First-principles data

[r²SCANh] Sr6Ca2N4Se (space group R3m, #160): computed electronic band gap = 0.86 eV
[AM05] CaScAu2Ga2 (space group P-3m1, #164): computed electronic band gap = 0.00 eV
[HSE06] NaRhSe2 (space group R3m, #160): computed electronic band gap = 1.57 eV
[r2SCAN] Ba3CaFe2O9 (space group P-3m1, #164) (remark: not the ground state): computed electronic band gap = 0.51 eV
[TPSS] RuNi3Si8 (space group Pm-3m, #221), under biaxial strain of +1.6% in the (001) plane: computed electronic band gap = 0.00 eV
[vdW-DF-cx] ScInSe2 (space group P63/mmc), on the lattice of ScInS2: computed electronic band gap = 0.00 eV
[r²SCAN+D3(BJ)-ATM] LaSc2Ga3 (space group P4/mmm, #123), under biaxial strain of +0.8% in the (001) plane: computed electronic band gap = 0.00 eV
[r2SCAN] FeSi (space group P6/mmm), on the lattice of FeGe: computed electronic band gap = 0.00 eV; vs lab value: unstrained FeSi (phase not stated): band gap 0.05 eV (100 to 170 K, transport gap from intrinsic conductivity, intrinsic conductivity Arrhenius fit)